Computed values

At the WC level, 8H-SiC (under biaxial strain of +0.8% in the (101̄0) plane) shows a theoretical direct band gap of 2.755 eV. Experimentally, unstrained SiC (3C, F-43m) has a smallest direct gap of 6.0 eV (298 K).
At the HSE06@PBE level, BaSrZrSnO₆ (space group P4/mmm, No. 123) shows a theoretical direct band gap of 3.954 eV.